Computed values

Q: What does PBE give for Cl substituting for S (next to 3 Nb) in NbMoS4 [P-6m2] (1 in 16) (remark: doubtful: it includes the strain energy of another functional's geometry)?
A: The ΔE_sub is -0.84 eV.

Q: What does r²SCAN+D3(BJ) give for Br substituting for Se (site 1 of 2) in Zn2SeTe [P2] (1 in 6)?
A: The ΔE_sub is 0.94 eV.